First-principles data

DFT (PBEsol) run on FrTl2Cl3 (I4/mmm, #139) (remark: doubtful: the cell is unstable against strain in DFT) finished: elastic constant C11 = 26.65 GPa, elastic constant C12 = 20.63 GPa, elastic constant C13 = 6.31 GPa, elastic constant C33 = 41.50 GPa, elastic constant C44 = -10.86 GPa
PET-OMat-S (machine-learned potential) run on Sc2PdCu2 (P4/mbm) (remark: doubtful: the cell is unstable against strain in DFT) finished: elastic constant C11 = 82.97 GPa, elastic constant C12 = 147.7 GPa, elastic constant C13 = 78.28 GPa, elastic constant C33 = 119.0 GPa, elastic constant C44 = 36.86 GPa
SevenNet-l3i5 (machine-learned potential) run on MnAuAg (I4mm, #107) finished: elastic constant C11 = 86.88 GPa, elastic constant C12 = 97.05 GPa, elastic constant C13 = 99.83 GPa, elastic constant C33 = 160.4 GPa, elastic constant C44 = 38.03 GPa
r2SCAN meta-GGA run on L12 YbPd3 finished: elastic constant C11 = 159.9 GPa, elastic constant C12 = 112.8 GPa
MACE-MPA-0 (machine-learned potential) run on FeRu4Co4Ni (P4/m, #83) finished: elastic constant C11 = 368.5 GPa, elastic constant C12 = 154.9 GPa, elastic constant C13 = 208.3 GPa, elastic constant C33 = 315.8 GPa, elastic constant C44 = 158.3 GPa, highest zone-centre vibration of the computed cell = 276.1 cm⁻¹
PET-OMAD-S (machine-learned potential) run on Au2SnSb (R-3m) finished: elastic constant C11 = 110.5 GPa, elastic constant C12 = 69.65 GPa, elastic constant C13 = 78.93 GPa, elastic constant C33 = 80.25 GPa, elastic constant C44 = 31.89 GPa
MACE-MPA-0 (machine-learned potential) run on SnGe4Se2Te3 (R3m) (remark: doubtful: the cell is unstable against strain in DFT) finished: elastic constant C11 = 68.10 GPa, elastic constant C12 = 20.58 GPa, elastic constant C13 = 16.80 GPa, elastic constant C33 = 17.84 GPa, elastic constant C44 = -0.33 GPa
PET-MAD-S 1.6 (machine-learned potential) run on LaPt4 (I4/mmm, #139) finished: elastic constant C11 = 219.6 GPa, elastic constant C12 = 149.1 GPa, elastic constant C13 = 117.5 GPa, elastic constant C33 = 173.7 GPa, elastic constant C44 = -39.32 GPa, highest zone-centre vibration of the computed cell = 196.6 cm⁻¹
PET-OMAD-S (machine-learned potential) run on CaIrSn3 (I4mm, #107) finished: elastic constant C11 = 78.77 GPa, elastic constant C12 = 66.15 GPa, elastic constant C13 = 71.79 GPa, elastic constant C33 = 105.4 GPa, elastic constant C44 = -1.01 GPa
DFT (PBEsol) run on RbCuCl3 (I4/mmm, #139) finished: elastic constant C11 = 51.71 GPa, elastic constant C12 = 18.86 GPa, elastic constant C13 = 6.96 GPa, elastic constant C33 = 26.86 GPa, elastic constant C44 = 12.93 GPa
DFT (PBEsol) run on KTl2TaSe4 (I-42m, #121) finished: elastic constant C11 = 52.88 GPa, elastic constant C12 = 9.58 GPa, elastic constant C13 = 8.98 GPa, elastic constant C33 = 32.86 GPa
MACE-MPA-0 (machine-learned potential) run on Rb2MnHgCl6 (R-3, #148) (remark: not the ground state) finished: elastic constant C11 = 37.99 GPa, elastic constant C12 = 41.90 GPa, elastic constant C13 = 24.93 GPa, elastic constant C33 = 44.98 GPa, elastic constant C44 = -2.97 GPa
MACE-MPA-0 (machine-learned potential) run on ordered Ba0.5Sr0.5Sn0.5Ge0.5N2 (I-4, #82) finished: elastic constant C11 = 193.2 GPa, elastic constant C12 = 74.04 GPa, elastic constant C13 = 85.21 GPa, elastic constant C33 = 98.14 GPa, elastic constant C44 = 47.89 GPa, highest zone-centre vibration of the computed cell = 677.8 cm⁻¹
rVV10 run on SrBiSe2F (P4/nmm, #129) (remark: doubtful: the cell is unstable against strain in DFT) finished: elastic constant C11 = 95.58 GPa, elastic constant C12 = 40.43 GPa, elastic constant C13 = 31.62 GPa, elastic constant C33 = 63.01 GPa, elastic constant C44 = -8.60 GPa
DFT (PBEsol) run on Ti3Si5C8 (R3m, #160) (remark: doubtful: the cell is unstable against strain in DFT) finished: elastic constant C11 = 375.2 GPa, elastic constant C12 = 118.0 GPa, elastic constant C13 = 93.60 GPa, elastic constant C33 = 422.7 GPa, elastic constant C44 = -20.46 GPa
MACE-MPA-0+D3(BJ) (machine-learned potential) run on AsSCl (P3m1) (remark: doubtful: it relaxed to a cell whose proportions differ from the given one's by over 8%) finished: elastic constant C11 = -28.77 GPa, elastic constant C12 = 100.6 GPa, elastic constant C13 = 3.72 GPa, elastic constant C33 = 21.00 GPa, elastic constant C44 = 1.04 GPa
PET-MAD-S 1.6 (machine-learned potential) run on AgZnIn (P3m1) finished: elastic constant C11 = 65.57 GPa, elastic constant C12 = 59.80 GPa, elastic constant C13 = 52.10 GPa, elastic constant C33 = 115.0 GPa, elastic constant C44 = 19.87 GPa
MACE-MPA-0 (machine-learned potential) run on Fe7Co (Fm-3m) finished: elastic constant C11 = 68.95 GPa, elastic constant C12 = 102.7 GPa, elastic constant C44 = 90.46 GPa, highest zone-centre vibration of the computed cell = 199.7 cm⁻¹, energy of mixing from Fe and Co in the Fm-3m structure = 6.785 meV/atom
PET-OMAD-S (machine-learned potential) run on RbCl3 (R-3m, #166) finished: elastic constant C11 = 14.17 GPa, elastic constant C12 = 10.42 GPa, elastic constant C13 = 7.93 GPa, elastic constant C33 = 18.35 GPa, elastic constant C44 = 0.29 GPa
MACE-MPA-0 (machine-learned potential) run on Sn4GeSe5 (I4) finished: elastic constant C11 = 97.35 GPa, elastic constant C12 = 28.37 GPa, elastic constant C13 = 14.52 GPa, elastic constant C33 = 93.77 GPa, elastic constant C44 = -4.33 GPa
PET-MAD-S 1.6 (machine-learned potential) run on Ag5F4Br (I4/m, #87) finished: elastic constant C11 = 77.63 GPa, elastic constant C12 = 68.55 GPa, elastic constant C13 = 35.90 GPa, elastic constant C33 = 78.02 GPa, elastic constant C44 = -4.82 GPa
DFT (PBEsol) run on W4AlSe8 (F-43m, #216) (remark: doubtful: the cell is unstable against strain in DFT) finished: elastic constant C11 = 149.7 GPa, elastic constant C12 = 73.23 GPa, elastic constant C44 = -246.6 GPa
PET-OMat-S (machine-learned potential) run on ordered Rb0.5Li0.5Cl (P4/nmm, #129) (remark: doubtful: the cell is unstable against strain in DFT) finished: elastic constant C11 = 22.25 GPa, elastic constant C12 = 30.79 GPa, elastic constant C13 = 5.45 GPa, elastic constant C33 = 33.37 GPa, elastic constant C44 = 5.60 GPa
PET-MAD-S 1.6 (machine-learned potential) run on In8Al (I4/mmm) finished: elastic constant C11 = 41.67 GPa, elastic constant C12 = 38.49 GPa, elastic constant C13 = 36.08 GPa, elastic constant C33 = 49.33 GPa, elastic constant C44 = 3.40 GPa